First-principles data

* NiW2 [Fm-3m]: GGA-PBE density of states N(E) averaged over approximately E$_{F}$ ± 0.2 eV 1.246 states/eV per atom, average v$_{F}$ 3.560 10⁵ m/s
* GeMn$_{2}$Ni$_{4}$Zn [C2/m, #12], under uniaxial strain of +1.2% in the [001] direction: GGA-PBEsol longest Mn bond length in the first coordination shell 2.665 Å, average transverse strain -0.448 %
* Ag3Sn4 [I4/mmm], on the lattice of Ag3In4: r²SCAN average nearest-neighbor distance ⟨d$_{NN}$⟩ 2.993 Å, average distance from the Sn site to the atoms in its nearest-neighbour shell 3.283 Å
* GaIn$_{2}$N$_{4}$Y [Pm, #6], under uniaxial strain of +2% in the [001] direction: r²SCAN longest In bond length in the first coordination shell 2.189 Å, average transverse strain -0.764 %
* rock-salt ScN [Fm-3m]: r²SCAN calculated direct gap E$_{g}$,dir 1.304 eV [measured: smallest direct gap 2.1 eV (rock-salt)]
* Mg$_{2}$O$_{6}$TiZr [P4/mmm, #123]: GGA-PBE calculated band gap 1.1 eV
* Al$_{7}$As$_{8}$Ga [P$\bar{4}$m2, #115], (001) in-plane biaxial strain of +1%: GGA-PBE V/N 24 Å3/atom
* CdMgO$_{4}$Zn$_{2}$ [Cm, #8], under uniaxial strain of -3% in the [010] direction: PW91 V/N 13 Å3/atom